When Ga₆AlP₂As₅ (R3m) (+2% uniaxial strain along [0001], other dimensions held) is calculated with DFT (PBEsol), the CBM effective mass is 0.05 m₀.